Calculated properties

r²SCAN+rVV10 predicts that an isolated slab with 2 metal-atom layers built from bulk ferroelectric Pca21 Hf₀.₅Zr₀.₅O₂ in the (111) orientation (polarization along the c axis, alternating Hf/Zr layers, OH⁻ added to the positive side and H⁺ to the negative side, 1 of each per 45 Å² surface cell) (remark: not checked against measurements; sensitive to the arrangement of H; the k-mesh can miss a band edge) has an ionisation energy (polarization's positive face) of 6.62 eV, an ionisation energy (polarization's negative face) of 6.23 eV, an electron affinity (polarization's positive face) of 2.51 eV, an electron affinity (polarization's negative face) of 2.12 eV and a calculated band gap (counting any surface states) of 4.1 eV. one-shot HSE06 on r²SCAN+rVV10 orbitals and geometries gives a cubic ZrO₂ (111) slab model (space group P-43m, 5 cation layers, no substrate) (at +3% biaxial strain, bare, held to its symmetry) (remark: this method missed its lab check; keeps its phase only while its symmetry is held; the k-mesh can miss a band edge) an ionisation energy (from the bulk band edge, polarization's positive face) of 8.08 eV and an ionisation energy (from the bulk band edge, polarization's negative face) of 8.00 eV. one-shot HSE06 on r²SCAN+rVV10 orbitals and geometries predicts that a free-standing slab model of the (010) surface of polar orthorhombic Pmn2_1 HfO₂ containing 8 cation layers (3.4 x 5.1 x 3.8 Å reference cell for hkl, uncovered surfaces) (remark: not checked against measurements; it may have no barrier to the lower form; only metastable; the k-mesh can miss a band edge) has an ionisation energy (mean of both faces) of 9.02 eV, an electron affinity (mean of both faces) of 3.08 eV and a calculated band gap (counting any surface states) of 5.9 eV.